DFT results

According to LC-ωPBE-D3(BJ)/SMD//B3LYP-D4, the Ge-H oxidation step for SiGe in aqueous PAA (peracetic acid) modeled with the GeH(SiH$_3$)F-H cluster (explicit solvation by 3 extra waters, 1 molar etchant, oxidation in more than one elementary step) (remark: this method missed its lab check) has a complexation free energy at 25 °C (reactant complex minus separated reactants) of 21.4 kJ mol⁻¹, a free energy of the adduct intermediate relative to the isolated reactants at 25 °C of 19.8 kJ mol⁻¹, a Gibbs energy of the second transition state relative to the separated reactants (Ge-O forms, H-O forms, Ge-H breaks and O-O breaks, 25 °C) of 153.5 kJ/mol and a Gibbs free energy of the product complex relative to the separated reactants at 25 °C of -367.1 kJ mol⁻¹.